| Compound | Space group | System | Functional | Remark | Result |
|---|---|---|---|---|---|
| Si | - | C_Si–Oᵢ pair, charge 0, Cs symmetry, atom: the defect's O, with 2 Si as neighbours | DFT (r2SCAN) | - | on-site force constant along the stiffest axis (all other atoms fixed) 60.1 eV/Å²; on-site force constant along the intermediate principal axis (all other atoms fixed) 3.34 eV/Å²; self-force constant along the softest principal axis with the rest of the lattice frozen 1.49 eV/Å² |
| β-Si₃N₄ | - | O_N–O_N pair, charge 0, C1 symmetry, atom: the defect's O with the shorter distance to its nearest Si, with 2 Si as neighbours | DFT (r2SCAN) | the structure may be metastable in r2SCAN | on-site force constant along the stiffest axis (all other atoms fixed) 61.6 eV/Å²; on-site force constant along the intermediate principal axis (all other atoms fixed) 10.4 eV/Å²; self-force constant along the softest principal axis with the rest of the lattice frozen 7.23 eV/Å² |
| 4H-SiC | - | N_C–Oᵢ pair, 4H polytype, charge -1, Cs symmetry, atom: the defect's O, with 3 Si as neighbours | DFT (r2SCAN) | further local modes may be missing | on-site force constant along the stiffest axis (all other atoms fixed) 44.6 eV/Å²; on-site force constant along the intermediate principal axis (all other atoms fixed) 29.5 eV/Å²; self-force constant along the softest principal axis with the rest of the lattice frozen 12.6 eV/Å² |
| m-HfO₂ | - | Si_Hf–Si_Hf pair, charge -2, C1 symmetry, atom: the defect's Si with the shorter distance to its nearest O, with 4 O as neighbours | DFT (r2SCAN) | - | on-site force constant along the stiffest axis (all other atoms fixed) 43.1 eV/Å²; on-site force constant along the intermediate principal axis (all other atoms fixed) 36.8 eV/Å²; self-force constant along the softest principal axis with the rest of the lattice frozen 24.9 eV/Å² |
| zinc-blende SiGe | F-43m | interstitial H next to interstitial O, an ordered alloy, charge -1, Cs symmetry, atom: the defect's H, with 1 Si as neighbours | DFT (r2SCAN) | - | on-site force constant along the stiffest axis (all other atoms fixed) 8.31 eV/Å²; on-site force constant along the intermediate principal axis (all other atoms fixed) 3.06 eV/Å²; self-force constant along the softest principal axis with the rest of the lattice frozen 2.24 eV/Å²; harmonic zero-point energy difference (H minus D) 57 meV |
| zinc-blende GaAs | F-43m | N on As's site next to interstitial H, charge +1, C3v symmetry, atom: the defect's N, with 1 H and 3 Ga as neighbours | DFT (r2SCAN) | - | on-site force constant along the stiffest axis (all other atoms fixed) 43.5 eV/Å²; on-site force constant along the intermediate principal axis (all other atoms fixed) 11.1 eV/Å²; self-force constant along the softest principal axis with the rest of the lattice frozen 11.1 eV/Å² |
| sinoite (Si₂N₂O) | - | F_O–N_O pair, charge 0, Cs symmetry, atom: the defect's N, with 2 Si as neighbours | DFT (r2SCAN) | - | on-site force constant along the stiffest axis (all other atoms fixed) 72.9 eV/Å²; on-site force constant along the intermediate principal axis (all other atoms fixed) 11.3 eV/Å²; self-force constant along the softest principal axis with the rest of the lattice frozen 4.81 eV/Å² |
| corundum (Al₂O₃) | - | C_Al–C_O pair, charge +3, C1 symmetry, atom: the defect's C with the longer distance to its nearest O, with 2 O, 1 C and 1 Al as neighbours | DFT (r2SCAN) | the structure may be metastable in r2SCAN | on-site force constant along the stiffest axis (all other atoms fixed) 42.9 eV/Å²; on-site force constant along the intermediate principal axis (all other atoms fixed) 29.6 eV/Å²; self-force constant along the softest principal axis with the rest of the lattice frozen 20.4 eV/Å² |
| monoclinic ZrO₂ | P2₁/c | N_O defect, charge +4, at a 3-fold site of O, C1 symmetry, atom: the defect's N, with 2 O and 2 Zr as neighbours | DFT (r2SCAN) | - | on-site force constant along the stiffest axis (all other atoms fixed) 43.0 eV/Å²; on-site force constant along the intermediate principal axis (all other atoms fixed) 29.1 eV/Å²; self-force constant along the softest principal axis with the rest of the lattice frozen 4.79 eV/Å² |
| α-quartz SiO₂ | P3₂21 | F_O–V_Si pair, charge 0, C1 symmetry, atom: the defect's O, with 1 O and 1 Si as neighbours | DFT (r2SCAN) | - | on-site force constant along the stiffest axis (all other atoms fixed) 30.6 eV/Å²; on-site force constant along the intermediate principal axis (all other atoms fixed) 19.8 eV/Å²; self-force constant along the softest principal axis with the rest of the lattice frozen 4.53 eV/Å² |
| GaN | - | Si_Ga–Nᵢ pair, charge 0, Cs symmetry, atom: the defect's Si, with 4 N as neighbours | DFT (r2SCAN) | - | on-site force constant along the stiffest axis (all other atoms fixed) 43.9 eV/Å²; on-site force constant along the intermediate principal axis (all other atoms fixed) 30.5 eV/Å²; self-force constant along the softest principal axis with the rest of the lattice frozen 26.6 eV/Å² |
| AlN | - | O_N–Zr_Al pair, charge 0, Cs symmetry, atom: the defect's O, with 3 Al and 1 Zr as neighbours | DFT (r2SCAN) | the ground state's spin is unsure | on-site force constant along the stiffest axis (all other atoms fixed) 22.5 eV/Å²; on-site force constant along the intermediate principal axis (all other atoms fixed) 16.5 eV/Å²; self-force constant along the softest principal axis with the rest of the lattice frozen 7.56 eV/Å² |
| molybdenite (MoS₂) | P6₃/mmc | N_S defect, 2H polytype, at the measured lattice, charge 0, C3v symmetry, atom: the defect's N, with 3 Mo as neighbours | DFT (r2SCAN) | - | on-site force constant along the stiffest axis (all other atoms fixed) 16.5 eV/Å²; on-site force constant along the intermediate principal axis (all other atoms fixed) 15.3 eV/Å²; self-force constant along the softest principal axis with the rest of the lattice frozen 14.9 eV/Å² |
| c-BN | - | Be_B–C_N pair, charge 0, C3v symmetry, atom: the defect's C, with 3 B and 1 Be as neighbours | DFT (r2SCAN) | - | on-site force constant along the stiffest axis (all other atoms fixed) 41.6 eV/Å²; on-site force constant along the intermediate principal axis (all other atoms fixed) 40.0 eV/Å²; self-force constant along the softest principal axis with the rest of the lattice frozen 19.6 eV/Å² |
| diamond (C) | - | B_C–Hᵢ pair, charge 0, C1 but nearly Cs symmetry, atom: the defect's H, with 1 C and 1 B as neighbours | DFT (r2SCAN) | - | on-site force constant along the stiffest axis (all other atoms fixed) 27.5 eV/Å²; on-site force constant along the intermediate principal axis (all other atoms fixed) 15.5 eV/Å²; self-force constant along the softest principal axis with the rest of the lattice frozen 1.71 eV/Å²; harmonic zero-point energy difference (H minus D) 95 meV |
| ZrHfO₄ | Pc | C_O–C_O pair, polar orthorhombic phase, Hf and Zr in alternate (001) planes, charge +2, at a 3-fold site of O, C1 symmetry, atom: one of the defect's two C, with 1 C, 2 Hf and 1 Zr as neighbours | DFT (r2SCAN) | - | on-site force constant along the stiffest axis (all other atoms fixed) 81.1 eV/Å²; on-site force constant along the intermediate principal axis (all other atoms fixed) 15.0 eV/Å²; self-force constant along the softest principal axis with the rest of the lattice frozen 5.37 eV/Å² |